Computed values

According to SG4, the (110) surface of Rh4PdAl5 in P4/mmm (4.2 Å film) (remark: doubtful: it includes the strain energy of another functional's geometry) has a surface energy of 2.18 J/m2. According to WC, a (100) slab of SnS (tin monosulfide) in I4/m (11.1 Å thick film) (remark: doubtful: it includes the strain energy of another functional's geometry) has a surface energy of 0.09 J/m2.